{"compound": "aqueous-phase [Ru(C6H4O2)(H2O)4]", "system": "octahedral, singlet, ligand bound by 2 phenolic O; ligand, in any protonation state: catecholate", "method": "B3LYP-D4/C-PCM with no outer waters", "bond length from Ru to the ligand's phenolic O [Å]": 2.066, "shortest Ru–Ow bond distance [Å]": 2.152, "longest Ru–water bond distance [Å]": 2.209}